{"compound": "L10 titanium aluminide (110) surface", "system": "8.0 Å thick film", "method": "WC", "remark": "doubtful: it includes the strain energy of another functional's geometry", "surface energy [J/m2]": 1.82}
{"compound": "ZrCuSiP (100) surface", "space_group": "P4/nmm", "system": "7.1 Å thick film", "method": "PBEsol", "surface energy [J/m2]": 2.01}
{"compound": "ordered Hf0.75Zr0.25O2", "space_group": "I-42m", "method": "PBE", "remark": "doubtful: it includes the strain energy of another functional's geometry", "energy of mixing from HfO2 and ZrO2 in the P42/nmc structure [meV/atom]": 0.959}
{"compound": "ordered W0.75Mo0.25B2", "space_group": "P3m1", "system": "Zr on the W site (site 2 of 3), 16.7% Zr doping", "method": "PBE", "remark": "doubtful: the average over energy may be far from the value at the Fermi level itself, and can even change the other way", "density of states within about 0.4 eV of the Fermi level [states/eV per atom]": 0.262}
{"compound": "akimotoite (magnesium metasilicate)", "system": "Au on the Mg site, sublattice concentration 1/14", "method": "LDA", "net spin moment of the cell [μB]": 1, "largest spin moment on one atom [μB]": 0.428}
{"compound": "In2GaP3", "space_group": "Imm2", "method": "r²SCAN", "formation energy [eV/atom]": -0.41}
{"compound": "GaAlO3 (11-20) surface", "space_group": "R3c", "system": "7.3 Å thick film", "method": "PBE+D3(BJ)", "remark": "doubtful: it includes the strain energy of another functional's geometry", "surface energy [J/m2]": 2.05}
{"compound": "L11 NiCu (10-10) surface", "space_group": "R-3m", "system": "5.0 Å thick film", "method": "r²SCAN", "work function [eV]": 4.74}
{"compound": "CaPdPb", "space_group": "P-62m", "system": "Au on the Pd site (next to 3 Ca and 6 Pb), 16.7% Au doping", "method": "PBEsol", "density of states within about 0.4 eV of the Fermi level [states/eV per atom]": 0.456}
{"compound": "CSi4", "space_group": "P1", "method": "PBE", "density of states within about 0.4 eV of the Fermi level [states/eV per atom]": 0.082}
{"compound": "ordered In0.2Ga0.2Al0.6P0.4As0.6", "space_group": "Cm", "method": "MACE-MPA-0 (machine-learned potential)", "volume [Å³/atom]": 23.4}
{"compound": "Y2AlSnGe2 (100) surface", "space_group": "C2/m", "system": "10.4 Å thick film", "method": "PET-MAD-S 1.6 (machine-learned potential)", "surface energy [J/m2]": 1.24}
{"compound": "La2Y2ScAl3O12", "space_group": "P-4", "method": "PBEsol", "remark": "doubtful: the cell and its end members may not have kept one structure", "energy of mixing from LaYAl2O6 and LaYSc2O6 in the I-42m structure [meV/atom]": 6.934}
{"compound": "β-stannous fluoride (001) surface", "space_group": "P2_12_12_1", "system": "8.2 Å thick film", "method": "PET-MAD-S 1.6 (machine-learned potential)", "surface energy [J/m2]": 0.09}
{"compound": "Pt5InPb", "space_group": "P4/mmm", "system": "neutral In antisite on the Pt site (12-fold site), 28-atom simulation cell, with respect to the elemental phases", "method": "vdW-DF-C09", "remark": "doubtful: it includes the strain energy of another functional's geometry", "formation energy [eV]": -0.35}
{"compound": "hexagonal La2O3", "space_group": "P-3m1", "system": "(0001) surface, 18.1 Å film", "method": "r²SCAN", "surface energy [J/m2]": 0.80}
{"compound": "SrCd2P2", "system": "(0001) film, about 15 Å thick (on the ordered crystal's own axes), with Pb for the outermost Cd", "method": "HSE06@PBE", "calculated smallest direct gap [eV]": 0.827}
{"compound": "Sc5GaN6", "space_group": "P4/mmm", "system": "Ca on the Sc site (site 2 of 3), sublattice concentration 1/20", "method": "PW91", "remark": "doubtful: it includes the strain energy of another functional's geometry", "substitution energy [eV]": 3.26}
{"compound": "Sb2S3 (antimony trisulfide)", "space_group": "C2/m", "system": "freestanding sheet, layer number N = 1", "method": "HSE06@PBE", "calculated band gap [eV]": 1.97, "experimental value": "bulk Sb2S3 (orthorhombic, Pnma): band gap = 1.72 eV (298 K, direct)"}
{"compound": "WSeTe", "space_group": "P6_3mc", "system": "freestanding sheet, layer number N = 1", "method": "PBE+D3(BJ)", "remark": "doubtful", "ionization potential [eV]": 4.55}
{"compound": "Ti3CN2", "space_group": "C2/m", "method": "PBEsol", "density of states within about 0.4 eV of the Fermi level [states/eV per atom]": 0.346}
{"compound": "Ru3Ir", "space_group": "Imm2", "system": "(100) surface, 6.7 Å film", "method": "PBE", "work function [eV]": 4.60}
{"compound": "ordered In2.5Al0.5N2As", "space_group": "Cm", "method": "PET-MAD-S 1.6 (machine-learned potential)", "shear modulus (Hill average) [GPa]": 40.42, "Young's modulus (Hill average) [GPa]": 106.9, "highest zone-centre vibration of the computed cell [cm⁻¹]": 669.3}
{"compound": "Ta4InTe4Se4", "space_group": "F-43m", "system": "(001) surface, 5.6 Å film", "method": "PBE", "work function [eV]": 4.53}